{"formula": "zinc-blende BP", "case": "(110) face, 6.4 Å film", "xc": "GGA-PBEsol", "VBM depth below vacuum [eV]": 5.76}
{"formula": "SnSiO4", "sg": "P-421m, #113", "case": "(100) face, 8.9 Å film", "xc": "PBE+D3", "VBM depth below vacuum [eV]": 7.46}
{"formula": "GeSiO4", "sg": "P21, #4", "case": "(001) face, 21.1 Å film", "xc": "r²SCAN", "VBM depth below vacuum [eV]": 8.34}
{"formula": "B1 AlN", "case": "(001) face, 10.1 Å film", "xc": "GGA-PBEsol", "VBM depth below vacuum [eV]": 4.85, "experiment": "AlN (P63mc): ionisation energy 9.5 eV (air-exposed epitaxial film, unchanged after sputter and anneal, synchrotron ARUPS)"}
{"formula": "GaBNSb", "sg": "P3m1, #156", "case": "(11-20) face, 3.4 Å film", "xc": "GGA-PBEsol", "VBM depth below vacuum [eV]": 4.76}
{"formula": "NaZnP", "sg": "P4/nmm, #129", "case": "(100) face, 12.0 Å film", "xc": "HSEsol", "VBM depth below vacuum [eV]": 4.16}
{"formula": "lonsdaleite (C)", "case": "(0001) face, 14.6 Å film, hydrogen-capped", "xc": "HSE06@PBE", "VBM depth below vacuum [eV]": 3.68}
{"formula": "SnSi3", "sg": "Cmcm", "case": "(001) surface, 6.0 Å film, hydrogen-capped", "xc": "DFT-LDA", "VBM depth below vacuum [eV]": 4.91}
{"formula": "NaNCO", "sg": "R3m, #160", "case": "(11-20) face, 3.5 Å film", "xc": "HSE06@PBE", "VBM depth below vacuum [eV]": 7.58}
{"formula": "MoSTe", "sg": "P-3m1, #164", "case": "freestanding sheet, 1 layer", "xc": "optB88-vdW", "remark": "doubtful", "VBM depth below vacuum [eV]": 4.55}
{"formula": "2H-PbI2", "case": "freestanding sheet, 4 layers", "xc": "DFT-LDA", "VBM depth below vacuum [eV]": 6.16}
{"formula": "cuprite-type Ag2O", "case": "(111) face, 11.1 Å film", "xc": "revTPSS", "VBM depth below vacuum [eV]": 4.88}
{"formula": "Na2HgO2", "sg": "I4/mmm, #139", "case": "(110) face, 9.8 Å film", "xc": "GGA-PBEsol", "VBM depth below vacuum [eV]": 4.86}
{"formula": "BiSbS3", "sg": "C2/m", "case": "sheet, 2 layers", "xc": "PBEsol+D3", "VBM depth below vacuum [eV]": 5.73}
{"formula": "SnGe4Si", "sg": "Imm2, #44", "case": "(100) face, 6.1 Å film, hydrogen-capped", "xc": "GGA-PBEsol", "VBM depth below vacuum [eV]": 4.57}
{"formula": "orthorhombic MgSiN2", "sg": "Pna21", "case": "(010) surface, 16.2 Å film", "xc": "GGA-PBE", "VBM depth below vacuum [eV]": 5.48}
{"formula": "BN", "sg": "Fmm2", "case": "sheet, 1 layer", "xc": "optB88-vdW", "VBM depth below vacuum [eV]": 6.08}
{"formula": "SiGe", "sg": "Pmm2, #25", "case": "(010) face, 5.9 Å film, hydrogen-capped", "xc": "GGA-PBE", "VBM depth below vacuum [eV]": 4.76}
{"formula": "TaC", "sg": "F-43m, #216", "case": "(110) face, 6.8 Å film", "xc": "rev-vdW-DF2", "VBM depth below vacuum [eV]": 4.52}
{"formula": "baddeleyite-type NbNO", "sg": "P21/c, #14", "case": "(001) face, 5.1 Å film", "xc": "GGA-PBE", "VBM depth below vacuum [eV]": 6.47}
{"formula": "orthorhombic ZnSb", "case": "(001) face, 8.1 Å film", "xc": "GGA-PBEsol", "VBM depth below vacuum [eV]": 4.63}
{"formula": "Pd3P2S8", "sg": "P-3m1, #164", "case": "freestanding sheet, 1 layer", "xc": "PBE+D3(BJ)", "VBM depth below vacuum [eV]": 6.36}
{"formula": "Mo2Se3Te", "sg": "Cm, #8", "case": "freestanding sheet, 2 layers", "xc": "PBE+D3(BJ)", "remark": "doubtful", "VBM depth below vacuum [eV]": 4.54}
{"formula": "M'-type YTaO4", "case": "(010) face, 10.8 Å film", "xc": "PW91", "VBM depth below vacuum [eV]": 7.39}